DFT results

According to DFT-HSE06, ScVN₂ (R3̄m) has a mean density of states in a window of roughly ±0.2 eV centred on EF of 0.322 states/eV per atom and a Fermi-surface average of vF of 4.532 10⁵ m/s.